Nb2CuAl (space group Pmmm) by DFT-PBEsol -> mean density of states in a window of roughly ±0.2 eV centred on EF 0.666 states/eV per atom
BaSrNb2O6 (space group P4/mmm) by DFT (LDA) -> mean density of states in a window of roughly ±0.2 eV centred on EF 0.254 states/eV per atom
Al2B2N3Sb (space group Amm2) by DFT-PBEsol -> mean density of states in a window of roughly ±0.2 eV centred on EF 0.170 states/eV per atom
Fe4Co2PtNi (space group Amm2) by DFT-PBE -> mean density of states in a window of roughly ±0.2 eV centred on EF 0.818 states/eV per atom, spin polarisation of the electronic states near the Fermi level -61.91 %, maximum local spin moment 2.756 μ_B
Fe2ZrSi2 (space group I4/mmm), +2.4% biaxial strain parallel to (001) by DFT (LDA) -> mean density of states in a window of roughly ±0.2 eV centred on EF 0.611 states/eV per atom
TaNbS2Se2, freestanding sheet by DFT (r2SCAN) -> mean density of states in a window of roughly ±0.2 eV centred on EF 0.474 states/eV per atom
ZrTaV2N4 (space group R-3m) by DFT-PBEsol -> mean density of states in a window of roughly ±0.2 eV centred on EF 0.572 states/eV per atom
MoMn (space group Cmmm), +1% strain applied along the [100] axis by DFT (LDA) -> mean density of states in a window of roughly ±0.2 eV centred on EF 1.119 states/eV per atom, ⟨vF⟩ 4.066 10⁵ m/s, spin polarisation of the electronic states near the Fermi level 37.50 %, maximum local spin moment 1.227 μ_B, strain energy per atom 0.491 meV atom⁻¹, uniaxial stress (+ tensile, − compressive) 1.835 GPa
ZrPdAuIn (space group P4mm) by DFT-PBE -> mean density of states in a window of roughly ±0.2 eV centred on EF 0.456 states/eV per atom, ⟨vF⟩ 5.163 10⁵ m/s
Zr3MoC4 (space group C2/m), +4.5% strain applied along the [001] axis by DFT-PBE -> mean density of states in a window of roughly ±0.2 eV centred on EF 0.366 states/eV per atom, strain energy per atom 29.63 meV atom⁻¹, uniaxial stress (+ tensile, − compressive) 16.75 GPa
ReSSe, freestanding sheet by DFT (r2SCAN) -> mean density of states in a window of roughly ±0.2 eV centred on EF 0.571 states/eV per atom
PbSiSb2 (space group R3m) by optB88-vdW -> mean density of states in a window of roughly ±0.2 eV centred on EF 0.295 states/eV per atom, ⟨vF⟩ 5.396 10⁵ m/s